First-principles data

[PET-OMat-S+D3(BJ) (machine-learned potential)] CdPbSSe (R3m, No. 160): heat of formation = -0.45 eV atom⁻¹
[DFT-LDA] Rb6BiAs (P4/mmm, No. 123): heat of formation = -0.44 eV atom⁻¹
[r2SCAN meta-GGA] Ni4GeS8 (F-43m) (remark: doubtful: it includes the strain energy of another functional's geometry): heat of formation = -0.32 eV atom⁻¹
[SevenNet-0 (machine-learned potential)] Mg2PbSn2S5 (I4/mmm): heat of formation = -0.78 eV atom⁻¹
[DFT (PBEsol)] AuPdSn2 (P-31m): heat of formation = -0.38 eV atom⁻¹
[PBE+D4] NaCuH2O2 (Pm, No. 6) (remark: doubtful: it includes the strain energy of another functional's geometry): heat of formation = -0.88 eV atom⁻¹
[PW91] Ga4Al2PAs5 (Cm, No. 8): heat of formation = -0.42 eV atom⁻¹
[MACE-MPA-0 (machine-learned potential)] YCo5 (P6/mmm): heat of formation = -0.10 eV atom⁻¹